Simulation summary

compound	symmetry	case	functional	remark	result
TaTiO$_{4}$	Cmmm, No. 65	at 10 GPa	SevenNet-l3i5 (machine-learned potential)	-	volume 11 Å³ per atom
langasite-type Ba$_{3}$Ga$_{3}$Si$_{2}$NbO$_{14}$	-	-	GGA-PBE	doubtful: it includes the strain energy of another functional's geometry	formation energy -2.6 eV per atom
VLiO$_{2}$	R$\bar{3}$m, No. 166	uniaxial strain ∥ [0001]: -3%	GGA-PBEsol	-	density of states within about 0.2 eV of the Fermi level 0.513 states/eV per atom; mean Fermi velocity 2.839 10⁵ m/s; energy relative to the unstrained cell 6.092 meV/atom; uniaxial stress, positive in tension -7.621 GPa
WVS4	P-6m2	+3% biaxial strain parallel to (10-10)	HSEsol	-	net magnetic moment 0.2 μB per atom
Al$_{2}$CoRu	P4/mmm, No. 123	P4/mmm ordered phase, 67% dissimilar pairs	MACE-MPA-0 (machine-learned potential)	-	volume 13 Å³ per atom
Mn$_{3}$SeO$_{6}$	R$\bar{3}$, No. 148	-	GGA-PBE	-	volume 11 Å³ per atom
NbRuBa$_{2}$O$_{6}$	P4/mmm, No. 123	at 7.5 GPa	r2SCAN+rVV10	-	net magnetic moment 0.1 μB per atom
Li$_{4}$AsH	I4$_{1}$/a, No. 88	uniaxial strain ∥ [001]: -2.25%	PET-MAD-S 1.6+D3(BJ) (machine-learned potential)	-	energy relative to the unstrained cell 1.621 meV/atom; uniaxial stress, positive in tension -1.551 GPa